DFT results

Q: What does GGA-PBEsol give for Ag substituting for Ni in Ti2Ni2Al in P4/mbm (1 in 12)?
A: The density of states within about 0.4 eV of the Fermi level is 0.712 states/eV per atom.

Q: What does r²SCAN+D3(BJ)-ATM give for the tetragonal AlGe2Pt7 (100) surface in I4/mmm (thickness t = 7.9 Å)?
A: The surface energy is 1.83 J/m².

Task: estimate the r²SCAN result for the neutral point defect v_Zr in rhombohedral Co3VZr2 in R-3m (24-atom simulation cell, with respect to the elemental phases).
Answer: defect formation energy 2.23 eV

Task: estimate the PBEsol+DMFT result for monoclinic Co4FeNi3 in Pm.
Answer: largest lasting moment of a d shell in the paramagnet 2.053 μB and largest instantaneous moment of a d shell 2.496 μB

Task: estimate the HSE result for the (001) surface of BaPd4Ge4 in I4/m (4.8 Å film) (remark: doubtful).
Answer: calculated smallest direct gap 0.446 eV

Task: estimate the GGA-PBEsol result for the neutral point defect V_I in matlockite-type BaFI in P4/nmm (24-atom simulation cell, with respect to the elemental phases).
Answer: defect formation energy 3.71 eV

Q: What does HSE give for orthorhombic AuCuPd5Sn in Amm2?
A: The density of states within about 0.4 eV of the Fermi level is 0.267 states/eV per atom and the energy of mixing from Cu6AuSn and Pd6AuSn in the P-6m2 structure is -72.77 meV/atom.

Q: What does GGA-PBEsol give for the hexagonal Be2Hf (11-20) surface in P6/mmm (thickness t = 15.1 Å)?
A: The density of states within about 0.2 eV of the Fermi level is 0.817 states/eV per atom.